{"formula": "Ba₂HOI", "sg": "No. 67", "case": "ion: H, by: vacancy, directions: 1", "xc": "a learned potential (on structures that it relaxed and DFT didn't)", "migration barrier for H by vacancies along the easiest path, by a learned potential [eV]": 0.37}